DFT results

VTa2B2 (vanadium tantalum boride) (space group P4/mbm, tetragonal), cell parameters taken from VMo2B2 / r²SCAN / density of states within about 0.2 eV of the Fermi level 0.286 states/eV per atom
Pb3Ge2Si (space group P3m1, trigonal), cell parameters taken from Sn3Ge2Si / r2SCAN+rVV10 / density of states within about 0.2 eV of the Fermi level 0.070 states/eV per atom
CuSnGe2O6 (space group R3, rhombohedral) / LDA / density of states within about 0.2 eV of the Fermi level 0.250 states/eV per atom
AgSn2 intermetallic (space group P6_3/mmc, hexagonal), cell parameters taken from AgIn2 / r²SCAN / density of states within about 0.2 eV of the Fermi level 0.379 states/eV per atom / Drude plasma energy (mean over directions) 8.023 eV / Drude plasma energy (in the basal plane) 8.336 eV / Drude plasma energy (along c) 7.357 eV / resistivity times mean free path, ρλ (mean over directions) 9.529 10⁻¹⁶ Ω m² / resistivity times mean free path, ρλ (in the basal plane) 8.872 10⁻¹⁶ Ω m²